DFT results

crystal  symmetry  theory  remark  E_form [eV/atom]
TaTiCo6  P4/mmm, #123  PBE  -  -0.24
TaMo2B6  P6/mmm  PBEsol  -  -0.46
LaYbTi2O6  P4/mmm, #123  r2SCAN  doubtful: it includes the strain energy of another functional's geometry  -3.60
Sr2RuNbO6  I4/m, #87  PBE  doubtful: it includes the strain energy of another functional's geometry  -2.40
Ca3VN3  Cmcm, #63  PBEsol  -  -1.18
Ba8NBi4F  C2/m  AM05  -  -1.35
Tl3InGa2C3  P-62m, #189  PET-MAD-S 1.6 (machine-learned potential)  -  0.69
PdCo3GeSi3  Pm  LAK  doubtful: it includes the strain energy of another functional's geometry  -0.12